## ordered Rb$_{0.5}$Na$_{0.5}$F [No. 123]
AM05 results
remark: doubtful: the cell and its end members may not have kept one structure
energy of mixing from NaF and RbF in the Fm-3m structure: 126.3 meV/atom

## Rb3NaF4 [Pm-3m]
PBEsol results
remark: doubtful: the cell and its end members may not have kept one structure
energy of mixing from NaF and RbF in the Fm-3m structure: 83.80 meV/atom